Calculated properties

When the band of the O-H stretch of weakly hydrogen-bonded OH bonded to Si and Zn (one mode per cell) at the reacting site before the step Zn-O-H* + HfCl4 → Zn-O-HfCl3* + HCl (earlier: ZnMe2 binds at O-H and loses Me as CH4, then H2O replaces the grafted group's Me with OH, releasing CH4) on hydroxylated (101) face of α-cristobalite SiO2 with 4.9 OH nm⁻² present as single silanols (1.6 nm² cell) is calculated with PBEsol (remark: not checked against measurements), the integrated IR absorption intensity per cell, polarised along the surface normal is 0.0 km/mol.